Computed values

1. (001) WGe₂ surface [Pnma], slab thickness = 17.1 Å: PET-OMat-S (machine-learned potential) surface energy γ 2.02 J/m²
2. (010) CdHg₂SeTe₂ surface [Cmc2₁], slab thickness = 11.7 Å: vdW-DF2 (remark: doubtful: it includes the strain energy of another functional's geometry) surface energy γ 0.18 J/m²
3. (001) YCo₂In surface [Pmma], slab thickness = 7.1 Å: HISS (remark: doubtful: it includes the strain energy of another functional's geometry) surface energy γ 1.00 J/m²
4. (110) LiNi₂Si surface [Fm3̄m], slab thickness = 7.7 Å: DFT-PBEsol surface energy γ 1.49 J/m²
5. (110) Ir₄CuAl₅ surface [P4/mmm], slab thickness = 6.3 Å: SOGGA (remark: doubtful: it includes the strain energy of another functional's geometry) surface energy γ 2.22 J/m²
6. RuB [I41md], (110) surface, 6.0 Å film: DFT-HSE06 (remark: doubtful: it includes the strain energy of another functional's geometry) surface energy γ 2.90 J/m²
7. (112̄0) KCrOsO₆ surface [P312], slab thickness = 7.6 Å: DFT-PBEsol (remark: not the ground state) surface energy γ -0.06 J/m²
8. (100) LaZr₂Ga₂ surface [I4/mmm], slab thickness = 6.4 Å: DFT-HSE06 (remark: doubtful: it includes the strain energy of another functional's geometry) surface energy γ 1.51 J/m²
9. (001) ScIrGa₂ surface [P2₁/m], slab thickness = 4.8 Å: WC (remark: doubtful: it includes the strain energy of another functional's geometry) surface energy γ 1.39 J/m²
10. (100) FeRh₂Ge surface [I4/mmm], slab thickness = 5.9 Å: DFT-PBEsol surface energy γ 2.08 J/m²
11. (112̄0) Ni₂AuSn₂ surface [P3m1], slab thickness = 8.5 Å: HSE12+SOC (remark: doubtful: it includes the strain energy of another functional's geometry) surface energy γ 1.15 J/m²
12. Y3NiAl3Ge2 [P-62m], (10-10) surface, 17.9 Å film: r2SCAN+rVV10 surface energy γ 1.34 J/m²
13. Ti2TaNb3 [P-1], (010) surface, 10.7 Å film: SOGGA (remark: doubtful: it includes the strain energy of another functional's geometry) surface energy γ 2.50 J/m²
14. (110) CaV₃O₈ surface [C2/m], slab thickness = 14.0 Å: vdW-DF2 (remark: doubtful: it includes the strain energy of another functional's geometry) surface energy γ 1.06 J/m²
15. (112̄0) ilmenite-type ZnSiO₃ surface, slab thickness = 7.1 Å: DFT-PBEsol surface energy γ 1.22 J/m²
16. (001) InSn surface [Pmmn], slab thickness = 6.7 Å: DFT (LDA) (remark: doubtful: it includes the strain energy of another functional's geometry) surface energy γ 0.39 J/m²